Calculated properties

Ga₅CoTb [P4/mmm, #123], Hᵢ by r²SCAN (remark: 4f moments left out) -> binding energy of an extra hydrogen atom to the host lattice -0.65 eV, ΔV_rel(H_i) 3.4 Å^3, net cell magnetic moment change ΔM for one added H atom 0.00 Bohr magnetons
Cu₂ErGe₂ [I4/mmm, #139], Hᵢ by r²SCAN (remark: 4f moments left out) -> binding energy of an extra hydrogen atom to the host lattice -0.89 eV, ΔV_rel(H_i) 4.4 Å^3, net cell magnetic moment change ΔM for one added H atom 0.00 Bohr magnetons
ZrNbC2 [R-3m], interstitial H by r²SCAN -> binding energy of an extra hydrogen atom to the host lattice -1.25 eV, ΔV_rel(H_i) 2.8 Å^3, net cell magnetic moment change ΔM for one added H atom 0.00 Bohr magnetons
Ac2Pt [Fd-3m], interstitial H by r²SCAN -> binding energy of an extra hydrogen atom to the host lattice 0.98 eV, ΔV_rel(H_i) -8.9 Å^3, net cell magnetic moment change ΔM for one added H atom 0.63 Bohr magnetons
Gd3Y2Pt2Sb [I-42m], interstitial H by GGA-PBE -> binding energy of an extra hydrogen atom to the host lattice 0.98 eV, ΔV_rel(H_i) 1.2 Å^3, net cell magnetic moment change ΔM for one added H atom 0.11 Bohr magnetons
SnPtTm [P6̄2m, #189], Hᵢ by r²SCAN (remark: 4f moments left out) -> binding energy of an extra hydrogen atom to the host lattice 0.45 eV, ΔV_rel(H_i) 2.0 Å^3, net cell magnetic moment change ΔM for one added H atom 0.00 Bohr magnetons
Ir₃LaB₂ [P6/mmm, #191], Hᵢ by r²SCAN -> binding energy of an extra hydrogen atom to the host lattice -0.76 eV, ΔV_rel(H_i) 4.4 Å^3, net cell magnetic moment change ΔM for one added H atom 0.00 Bohr magnetons
LaPd [Cmcm], interstitial H by r²SCAN -> binding energy of an extra hydrogen atom to the host lattice 0.66 eV, ΔV_rel(H_i) 1.6 Å^3, net cell magnetic moment change ΔM for one added H atom 0.00 Bohr magnetons